{"formula": "tetragonal CdSb2", "sg": "#98", "xc": "r2SCAN+rVV10", "average on-site IFC (Cd) [N/m]": 57, "average on-site IFC (Sb) [N/m]": 112}
{"formula": "orthorhombic Ca2ZnO3", "sg": "#36", "xc": "r2SCAN meta-GGA", "average on-site IFC (Ca) [N/m]": 164, "average on-site IFC (Zn) [N/m]": 155, "average on-site IFC (O) [N/m]": 149}
{"formula": "monoclinic ordered Ge0.5Si0.5", "sg": "#12", "xc": "r2SCAN meta-GGA", "average on-site IFC (Ge) [N/m]": 196, "average on-site IFC (Si) [N/m]": 209}
{"formula": "tetragonal CrTiMoO6", "sg": "#102", "xc": "r2SCAN+U", "average on-site IFC (Cr) [N/m]": 346, "average on-site IFC (Ti) [N/m]": 269, "average on-site IFC (Mo) [N/m]": 451, "average on-site IFC (O) [N/m]": 222}
{"formula": "cubic MnAlCr4S8", "sg": "#216", "xc": "r2SCAN meta-GGA", "average on-site IFC (Mn) [N/m]": 123, "average on-site IFC (Al) [N/m]": 155, "average on-site IFC (Cr) [N/m]": 175, "average on-site IFC (S) [N/m]": 141}
{"formula": "Nd3BeCrS7", "sg": "P63", "xc": "r2SCAN meta-GGA", "average on-site IFC (Nd) [N/m]": 125, "average on-site IFC (Be) [N/m]": 122, "average on-site IFC (Cr) [N/m]": 177, "average on-site IFC (S) [N/m]": 120}
{"formula": "rhombohedral YAg3Te3", "sg": "#148", "xc": "r2SCAN+rVV10", "average on-site IFC (Ag) [N/m]": 42, "average on-site IFC (Y) [N/m]": 79, "average on-site IFC (Te) [N/m]": 95}
{"formula": "RbAg(NO3)2", "sg": "P21/c", "xc": "r2SCAN meta-GGA", "average on-site IFC (Rb) [N/m]": 36, "average on-site IFC (Ag) [N/m]": 51, "average on-site IFC (N) [N/m]": 911, "average on-site IFC (O) [N/m]": 365}